r²SCAN gives W4GeSi7 in Amm2 a lattice parameter along the a axis of 9.127 Å, a b-axis length of 4.564 Å and a c of 7.847 Å.